Compound	Symmetry	Method	Result
PtPd2NiSi4	Pm	GGA-PBE	shortest distance from Ni to its first shell of neighbours 2.360 Å; longest distance from Ni to its first shell of neighbours 2.499 Å
VPtTe4	P2/m	PBE+D3(BJ)	density of states within about 0.2 eV of the Fermi level 0.586 states/eV per atom; spin polarisation near the Fermi level 45.51 %; largest spin moment on one atom 1.612 μB